DFT results

| Formula | Theory | Result |
|---|---|---|
| Ta(110) on TiO2-ended BaTiO3(001) (cubic perovskite structure) | r²SCAN+rVV10 with HSE06 band edges | barrier height Φ_Bn 0.06 eV |
| cubic SiC2N4(110)/orthorhombic Sb2S3(100) interface | r²SCAN+rVV10 with HSE06 band edges | VBO (SiC2N4 relative to Sb2S3) -1.91 eV; CBO (SiC2N4 relative to Sb2S3) 1.87 eV |
| Hf3Rh5 on Si(111) | r2SCAN | interfacial energy σ -0.01 J m-2 |
| Ga0.3125Al0.6875As/Al0.875In0.125P heterojunction (substrate: GaAs(001)) | HSE06+SOC | CBO (Al0.875In0.125P relative to Ga0.3125Al0.6875As) -0.482 eV; VBO (Ga0.3125Al0.6875As relative to Al0.875In0.125P) 0.476 eV; computed bandgap of Ga0.3125Al0.6875As 1.954 eV; computed bandgap of Al0.875In0.125P 1.949 eV |